DFT results

r2SCAN+rVV10 gives HgZnTe2 in I-42d, #122 a shear modulus μ of 19 GPa and a Young's modulus of 49 GPa.